Task: estimate the LAK on r²SCAN geometries result for an O atom (bonded to 2 Ga and 1 Zn; 2.99 Å from the defect) at an O vacancy (charge 0; the missing O was bonded to 2 In and 1 Zn; nearest metals In at 1.6 Å, In at 1.7 Å, Zn at 2.2 Å, Ga at 3.2 Å and Zn at 3.3 Å) in InGaZnO4 in a low-density amorphous state at 5.24 g/cm³ (remark: such values missed their lab check; a learned potential made the glass).
Answer: quadrupole coupling C_Q of ¹⁷O 3.45 MHz